DFT results

LiBaGaP2 (space group C2/m, no. 12) / r2SCAN+D3(BJ) / volume 22 Å³/atom
AuCu2InSn4 (space group P-3m1), Pt substituting for Cu, 1 in 8 / GGA-PBEsol / substitution energy -1.2 eV
CoNi2, (001)-oriented film, thickness ≈ 12 Å, indexed as {111} in the underlying cubic cell, Pt substituted for the outermost Ni / r²SCAN / magnetic moment 1.0 μB/atom
Cd5ZnS2Se4 (space group P31m, no. 157), (10-10)-oriented surface, t_film = 18.9 Å / HSE / calculated band gap 2.2 eV